DFT results

- substitutional Br on one Si site 2.5 Å below the Si-terminated (112) surface of tetragonal MoSi₂: rev-vdW-DF2 (remark: this method missed its lab check on pure metals) substitution energy (Br taken from gaseous HBr minus ½ H2, Si returned to solid Si) 3.33 eV, segregation energy (from the like site 4.4 Å deep, negative if this site is favored) -0.16 eV
- NiSi(010) slab with one I atom substituted at the Si site 3.3 Å below its Ni/Si-terminated surface, unit cell with b < a < c: rev-vdW-DF2 (remark: this method missed its lab check on pure metals) substitution energy (I taken from gaseous HI minus ½ H2, Si returned to solid Si) 3.27 eV, segregation energy (from the like site 5.0 Å deep, negative if this site is favored) -0.11 eV